Compound & Symmetry & Case & Method & Remark & Result \\
\hline
BeCoGeNi & F-43m & (110) facet, thickness t = 3.9 Å & GGA-PBE & doubtful: it includes the strain energy of another functional's geometry & surface energy 1.42 J/m2 \\
NiPdSi2 & Pmm2 & - & r2SCAN meta-GGA & - & density of states within about 0.2 eV of the Fermi level 0.268 states/eV per atom; mean Fermi velocity 6.430 10⁵ m/s \\
CdMgScSr & P4mm & (110) facet, thickness t = 5.2 Å & DFT-LDA & - & density of states within about 0.2 eV of the Fermi level 0.972 states/eV per atom \\
NbS2ScSe2 & C2/m & 2D sheet, 1 ML & PBE+D3(BJ) & - & mean distance to the nearest neighbour 2.522 Å; height between the outermost atoms 3.288 Å; lattice constant a 3.513 Å; lattice constant b 6.247 Å \\